First-principles data

According to PET-OMAD-S (machine-learned potential), rhombohedral ordered Sn0.5Ge0.5S0.5Se0.5 (R3m) has a formation energy of -0.35 eV per atom.